According to PET-MAD-S 1.6 (machine-learned potential), Fr2SnCl4 (I4/mmm, #139) (remark: without LO-TO splitting) has a highest-frequency Γ mode without LO–TO splitting of 180 cm⁻¹.

At the RPA@r2SCAN level, B2PSb (Pmc21, #26) shows an E_form of -0.03 eV per atom.

According to r2SCAN, HfZrGeN (P-6m2) has an atomic volume of 15.5 Å^3/atom.

At the r2SCAN level, NH4At (Imm2, #44) (under biaxial strain of +1% in the (001) plane) (remark: without LO-TO splitting) shows a highest-frequency Γ mode without LO–TO splitting of 3424 cm⁻¹.

According to vdW-DF, AlBiCl6 (P312) has a minimum optical phonon frequency ω_min at the Γ point (imaginary modes negative) of 28.57 cm⁻¹.

At the HSE06+D3(BJ) level, ordered InSe0.75S0.25 (R3m, #160) shows a calculated bandgap energy of 1.25 eV.

According to PBEsol, VMoC (P31m) has a near-Fermi-level density of states (DOS, window half-width ≈ 0.2 eV) of 0.594 states/eV per atom, a polycrystalline shear modulus in the Voigt-Reuss-Hill approximation of 149.2 GPa, a VRH-averaged elastic modulus E of 382.4 GPa, a C11 of 484.1 GPa, a C12 of 184.7 GPa and a C13 of 207.9 GPa.

At the HSE06 level, BaCa3BiTe2Br (Immm, #71) shows an average bond length from Ca to its 6 closest atoms of 3.281 Å.

According to PBEsol0, AlBN2 (P3m1, #156) (at 6 GPa) has a calculated smallest valence-to-conduction band gap at the same k-point of 7.518 eV.

At the r2SCAN+SOC level, Cd3Pt4Al (I4/mmm, #139) (remark: doubtful: it includes the strain energy of another functional's geometry) shows an E_form of -0.50 eV per atom.

At the MACE-MPA-0 (machine-learned potential) level, Si4GeSn3 (Amm2) shows an atomic volume of 25.9 Å^3/atom.

At the r2SCAN+D3(BJ) level, Si4GeC3 (P-43m, #215) (under biaxial strain of +1.6% in the (001) plane) shows an atomic volume of 12.8 Å^3/atom.

At the HSE06 level, AgAlGeSeS3 (P1, #1) shows a ΔE_mix vs. I-4 AgAlGeSe4 and I-4 AgAlGeS4 of 3.030 meV atom⁻¹.

According to r2SCAN, Ga3AlAs2Sb2 (R3m) has an E_form of -0.32 eV per atom.

According to HSE06, Lu3AlO (Pm-3m) has an atomic volume of 19.5 Å^3/atom.

At the PBEsol level, TiHfGe (P4/nmm, #129) (remark: doubtful: the average over energy may be far from the value at the Fermi level itself, and can even change the other way) shows a near-Fermi-level density of states (DOS, window half-width ≈ 0.2 eV) of 0.771 states/eV per atom.

According to r2SCAN+SOC, Pd5Si (R32, #155) has an E_form of -0.26 eV per atom.

According to MACE-MPA-0 (machine-learned potential), CaMg2S3 (Immm, #71) has an atomic volume of 19.7 Å^3/atom.

At the PET-MAD-S 1.6 (machine-learned potential) level, ordered Sn0.125Si0.875 (P-43m, #215) shows an orientation-averaged phonon thermal conductivity at room temperature of 43.51 W/m·K and a directionally averaged lattice thermal conductivity at room temperature without isotope scattering of 48.13 W/m·K.

According to MACE-MPA-0 (machine-learned potential), LaNiCuSi2 (I-4m2, #119) has an atomic volume of 16.8 Å^3/atom.

At the HSE12 level, CdV2Te4 (C2/m, #12) shows an atomic volume of 26.5 Å^3/atom.

According to r2SCAN, InNiCu2Sn8 (I4/mmm, #139) (remark: without LO-TO splitting) has a highest-frequency Γ mode without LO–TO splitting of 156 cm⁻¹.

At the r2SCAN level, Ba2SrBr6 (P-62m) shows a minimum optical phonon frequency ω_min at the Γ point (imaginary modes negative) of 49.81 cm⁻¹, an ε_∞ (isotropic average) of 3.489, a n_∞ (orientational average) of 1.868 and a refractive index difference n_e − n_o of -0.033.

At the PBEsol level, Rb3RhH6 (Fm-3m, #225) shows an atomic volume of 16.0 Å^3/atom.